We ran r²SCAN on In replacing Zn in Sr3Pt7Zn2 (C2/m) (1 of 6 replaced) and found that its lattice constant a is 9.680 Å, its lattice constant b is 5.588 Å, its lattice constant c is 9.158 Å, its mean distance from the doped site to its 6 nearest neighbours is 2.669 Å and its change in volume per atom is 1.294 %.